Calculated properties

1. cobalt disilicide (CoSi2) (Fm-3m), vacancy-mediated Ni diffusion, substitutional on the Co site, paired with V_Co: DFT (r2SCAN) (remark: not checked against measurements; an upper bound; activation energies built on it missed their lab check) migration barrier in all three dimensions 2.66 eV, energy of the highest solute–vacancy exchange transition state above the lowest-energy solute–vacancy pair 2.44 eV
2. gallium phosphide (GaP), H_{i} diffusion, path: the lowest for long-range travel, charge -1: DFT (PBEsol) (remark: not checked against measurements) activation barrier for hopping 0.77 eV, migration volume (positive if pressure raises the barrier) 0.4 Å3, dE_m/dε for in-plane biaxial strain, (001) plane (ε > 0 in tension) -2 meV/%, minimum strain derivative of the migration barrier over orientations, uniaxial stress along [110] (tensile strain positive) -29 meV/%, largest (most positive) strain coefficient of the migration energy among orientations, under uniaxial tension along [110] 27 meV/%